DFT results

Calculations on neutral $\mathrm{Ru_{Ga}}$ (5-fold site) in Ga$_2$LaNiRu (space group P4/nmm) (30-atom simulation cell, with respect to the elemental phases) with r2SCAN+SOC yield a ΔE$_f$ of 1.68 eV.
Calculations on a (0001) slab of Co$_3$Cr (thickness ≈ 8 Å, Ir substituted for the outermost Co) with HSE yield a calculated bandgap energy of 0.00 eV.
Calculations on neutral $\mathrm{V_{Mg}}$ in BaCoLaMg$_2$ (space group P4/mmm) (30-atom simulation cell, with respect to the elemental phases) with r²SCAN yield a ΔE$_f$ of 1.35 eV.
Calculations on neutral $\mathrm{Zn_{i}}$ in AuPt$_4$Zn$_{10}$ (space group C2/m) (45-atom simulation cell, with respect to the elemental phases) with vdW-DF-cx (remark: doubtful: it includes the strain energy of another functional's geometry) yield a ΔE$_f$ of -1.43 eV.
With r2SCAN+SOC, we obtain for $\mathrm{Ag_{Zn}}$ (site 3 of 3) in SnTi$_2$Zn$_5$ (space group Pbam) (on 1 of 20 sublattice sites) (remark: doubtful: it includes the strain energy of another functional's geometry) a substitutional energy of 0.62 eV.
Calculations on a (010) slab of MgO$_4$Zn$_3$ (space group P2$_1$/m) (film thickness 4.5 Å) with HSE yield an E$_{vac}$ − E$_{CBM}$ of 4.22 eV.
With r2SCAN+SOC, we obtain for Na substituting for Au in A15 V3Au (space group Pm-3n) (1 in 8) a substitutional energy of 4.68 eV.
With AM05, we obtain for TiTaGe (space group I4/mmm) a density of states within about 0.4 eV of the Fermi energy of 0.633 states/eV per atom.
Calculations on neutral $\mathrm{V_{Hf}}$ (next to 12 Fe, 1 Hf and 3 Mo) in Fe$_8$Hf$_3$Mo (space group Cm) (36-atom simulation cell, with respect to the elemental phases) with r²SCAN (remark: doubtful) yield a ΔE$_f$ of 4.42 eV.
With TM, we obtain for the (110) surface of MgNi2Sb (space group Fm-3m) (10.8 Å film) (remark: doubtful: it includes the strain energy of another functional's geometry) a γ$_{surf}$ of 1.18 J/m².
Calculations on neutral $\mathrm{Sc_{Sb}}$ in S$_3$SbSc$_4$ (space group P6$_3$/mmc) (48-atom supercell) with GGA-PBEsol yield a density of states within about 0.4 eV of the Fermi energy of 0.527 states/eV per atom.
With r²SCAN, we obtain for a neutral O vacancy (next to 3 Fe and 1 Mn) in MnZnFe4O8 (space group F-43m) (28-atom cell) a density of states within about 0.4 eV of the Fermi energy of 0.249 states/eV per atom, a spin polarization near the Fermi level of -72.62 %, a net spin magnetization integrated over the cell of 48 μB and a largest single-site spin moment (m$_{max}$) of 4.262 μB.
With r²SCAN, we obtain for ZrNi2Si (space group P63/mmc) a density of states within about 0.2 eV of the Fermi energy of 0.699 states/eV per atom.
With EV93, we obtain for $\mathrm{W_{V}}$ in BiMnO$_5$V (space group P-1) (on 1 of 4 sublattice sites) a net spin magnetization integrated over the cell of 1.005 μB and a largest single-site spin moment (m$_{max}$) of 4.461 μB.
With GGA-PBEsol, we obtain for $\mathrm{Bi_{Ge}}$ (site 3 of 4) in Ge$_4$Si$_6$W$_5$ (space group I4mm) (12.5% Bi-doped) a length of lattice vector a of 3.262 Å, a c-axis length of 40.53 Å, a mean dopant–neighbour distance over the 10 closest atoms of 2.818 Å and a change in cell volume per atom of 2.866 %.
Calculations on the (110) surface of stishovite (SiO2) (space group P42/mnm) (8.9 Å film) with GGA-PBEsol yield an E$_{vac}$ − E$_{CBM}$ of 4.30 eV. Measurements on SiO2 (phase not stated) find an electron affinity of 0.9 eV.
Calculations on the (101) surface of W3RuIr2 (space group P4/mmm) (5.4 Å film) with r²SCAN yield a work function Φ of 4.61 eV.
With SevenNet-0 (machine-learned potential), we obtain for CoCu2Al4 (space group R-3m) a second-order elastic constant C$_{44}$ of 43.12 GPa, a ν$_H$ of 0.360, a longitudinal sound speed in the polycrystalline material of 5.789 km s⁻¹, a transverse wave speed c$_T$ in a polycrystalline solid of 2.710 km s⁻¹ and a Θ$_D$ (elastic) of 378.9 K.
With SOGGA, we obtain for Ge$_2$SnSr$_2$ (space group P4/mbm) a density of states within about 0.4 eV of the Fermi energy of 0.470 states/eV per atom.
Calculations on a freestanding sheet of Se$_8$SnV$_2$Zr (space group C2) (2-layer slab) with rVV10 yield a cleaving energy of 0.39 J/m².
Calculations on Br substituting for Te (site 3 of 3) in Au2GaTe3 (space group Cc) (1 in 18) with r²SCAN yield a length of lattice vector a of 7.646 Å, a b of 13.34 Å, a c-axis length of 7.562 Å, a mean dopant–neighbour distance over the 4 closest atoms of 3.140 Å and a change in cell volume per atom of 1.175 %.
Calculations on a (10-11) slab of CrF$_6$Tl$_2$ (space group P-3m1) (film thickness 10.4 Å) with HSE yield a VBM depth below vacuum of 8.39 eV.
With r²SCAN, we obtain for K substituting for V in VPd3 (space group Pm-3m) (1 in 8) (remark: doubtful) a substitutional energy of 1.99 eV.
With PET-OMAD-S (machine-learned potential), we obtain for a (010) slab of AsGa$_3$NSb (space group Cm) (film thickness 3.8 Å) a γ$_{surf}$ of 0.39 J/m².